baddeleyite (ZrO2), phosphorus replacing oxygen (P_{O}), 4e site, 3 Zr + 1 O neighbors, mean distance 2.21 Å / r2SCAN meta-GGA / Bader charge of the P atom (defect charge +7) 3.78 e